Cl-terminated Ge(100)-(2×1) (one Cl per dimer atom), recoil ejection of Ge from the surface, Ge given 10.42 eV along the outward surface normal, 4 Ge-Ge bonds to the rest of the surface, Δz = 3.28 Å below the highest atom, 1.28 nm² cell, 0 K, single run / r²SCAN molecular dynamics / atomic-sphere magnetic moment of the Ge at t = 283.16 fs: 0.68 Bohr magnetons